{"compound": "F at the Σ7 (21-30) symmetric tilt boundary about [0001] in hcp Ru", "system": "substitutional solute on the Ru site, 1.64 atoms nm⁻²", "method": "LAK + Landauer transport", "remark": "the same calculation in r2SCAN missed its lab check on pure metals' clean boundaries", "ΔγGB (specific resistance change from the clean GB) [fΩ m²]": 0.084, "AR [fΩ m²]": 0.664, "1 − T̄ (T̄ = mean electron transmission probability) [%]": 49.4, "Landauer conductance divided by cross-sectional area [×10¹⁵ S/m²]": 0.7439}
{"compound": "O at the bcc Mo Σ19(116)[1-10] STGB", "system": "interstitial solute, N/A = 1.63 nm⁻²", "method": "r2SCAN + Landauer transport", "remark": "this method missed its lab check on pure metals' clean boundaries; may not be converged", "ΔγGB (specific resistance change from the clean GB) [fΩ m²]": 0.085, "AR [fΩ m²]": 0.936, "1 − T̄ (T̄ = mean electron transmission probability) [%]": 53.6, "Landauer conductance divided by cross-sectional area [×10¹⁵ S/m²]": 0.5729}
{"compound": "Mo at the Σ11 (113) symmetric tilt boundary about [1-10] in fcc Cu", "system": "substitutional solute on the Cu site, 3.14 atoms nm⁻²", "method": "LDA + Landauer transport", "remark": "the same calculation in r2SCAN missed its lab check on pure metals' clean boundaries; what a magnetic solute adds depends strongly on the functional; the functionals differ on the solute's moment; may not be converged; its magnetic state is unsure", "ΔγGB (specific resistance change from the clean GB) [fΩ m²]": 0.893, "AR [fΩ m²]": 0.956, "1 − T̄ (T̄ = mean electron transmission probability) [%]": 52.1, "Landauer conductance divided by cross-sectional area [×10¹⁵ S/m²]": 0.5445}
{"compound": "chlorine on the Ru sublattice at the Σ3 (111)[1-10] symmetric tilt grain boundary in RuAl with the CsCl structure", "system": "3.24 at/nm² of solute", "method": "r2SCAN + Landauer transport", "remark": "this method missed its lab check on pure metals' clean boundaries; the solute changed the boundary's structure; the functionals differ widely on the added resistance; may not be converged", "ΔγGB (specific resistance change from the clean GB) [fΩ m²]": 0.13, "AR [fΩ m²]": 1.63, "1 − T̄ (T̄ = mean electron transmission probability) [%]": 69.3, "Landauer conductance divided by cross-sectional area [×10¹⁵ S/m²]": 0.4254}
{"compound": "B impurity in the coherent twin boundary (Σ3 [1-10](111) symmetric tilt) of FCC Rh", "system": "interstitial solute, N/A = 5.33 nm⁻²", "method": "r2SCAN + Landauer transport", "remark": "this method missed its lab check on pure metals' clean boundaries; the solute hardly binds there; the solute's site lies off the boundary plane; may not be converged", "ΔγGB (specific resistance change from the clean GB) [fΩ m²]": 0.131, "AR [fΩ m²]": 0.205, "1 − T̄ (T̄ = mean electron transmission probability) [%]": 31.2, "Landauer conductance divided by cross-sectional area [×10¹⁵ S/m²]": 1.523}